| Crystal | System | Functional | Remark | Equilibrium trap charge state with E_F at E_v of a-HfO2 [e] | Thermodynamically stable charge state for E_F at the a-HfO2 CBM [e] |
|---|---|---|---|---|---|
| H-decorated O vacancy near the interface of amorphous HfO2 on amorphous Al2O3 | 0.9 Å into the amorphous Al2O3 from interface 1 | TASK | one site in one model; shallow levels aren't counted; the passivant doesn't stay bonded at the defect; a nearby site is lower; a lower state of another sort isn't counted; includes a wider rearrangement of the stack; its depth differs with its charge | 3 | -1 |
| an O vacancy with added S near the interface of amorphous HfO2 on amorphous SiO2 | 0.3 Å into the amorphous HfO2 from interface 1 | HSE06 | one site in one model; shallow levels aren't counted; the passivant doesn't stay bonded at the defect; includes a wider rearrangement of the stack; a more oxidized form may be more stable; a charge that is stable in HSE06 wasn't tried in r2SCAN | 6 | -2 |